Simulation summary

| formula | symmetry | theory | result |
|---|---|---|---|
| Na2SeS3 | P2_1/c | r2SCAN | mean Na Bader volume 9.6 Å^3; mean Se Bader volume 21.6 Å^3; mean S Bader volume 34.6 Å^3 |
| Sc5TeSe4 | Immm | r2SCAN | mean Sc Bader volume 11.8 Å^3; mean Te Bader volume 35.4 Å^3; mean Se Bader volume 29.8 Å^3 |